[one-shot HSE06 on r2SCAN+rVV10 orbitals and geometries] a free-standing (111) film of 6 cation layers cut from monoclinic (P21/c) Hf0.5Zr0.5O2, Hf and Zr in alternate planes, bare, doped with 1 La for Hf and 1 interstitial H per 49 Å² cell, dopants in the outermost cation layer (remark: not checked against measurements): energy to dissolve hexagonal La2O3 along with H2O in the host and precipitate monoclinic HfO2 = -1.848 eV per La
[HISS] Si dangling bond (backed by two Si and one Ge) with added SH near the interface of SiO2 on Si0.5Ge0.5(001) strained to Si, in the Si0.5Ge0.5, 0.8 Å away from interface 2 (remark: one site in one model; shallow levels aren't counted; a lower structure may be missing; its depth differs with its charge): stable charge state q for EF anywhere in the Si0.5Ge0.5 band gap = 0.00 e
[binary-encounter-Bethe (BEB) theory on G0W0 levels//ωB97X-D3(BJ)] gaseous AlFBr, name: bromofluoroaluminium (remark: not checked against measurements): ⟨σ_ion v⟩ for Maxwellian electrons at kT_e = 2 eV = 2.7e-16 m³/s, ⟨σ_ion v⟩ for Maxwellian electrons at kT_e = 3 eV = 2.1e-15 m³/s, ⟨σ_ion v⟩ for Maxwellian electrons at kT_e = 5 eV = 1.3e-14 m³/s, ⟨σ_ion v⟩ for Maxwellian electrons at kT_e = 10 eV = 6.3e-14 m³/s
[optB88-vdW//rev-vdW-DF2] dissociation of adsorbed SiH3Cl into adsorbed SiH3 and Cl on the O-covered, Si-terminated Mo3Si(110) surface (17.0 O nm⁻²), supercell area of 1.35 nm² (remark: the same calculation in rev-vdW-DF2 missed its lab check on clean surfaces' barriers; the layer has a lower arrangement that the search missed; the barrier may be too high, as the path starts above the reactants' lowest state; the surface itself rearranges; counts from the reactant's rearranged layer; the top may be too high, as its layer is in a higher form than the reactant's; the search may have missed a lower arrangement of the layer; may include a further rebuilding of the surface): saddle-point energy with respect to the gaseous reactant = 2.45 eV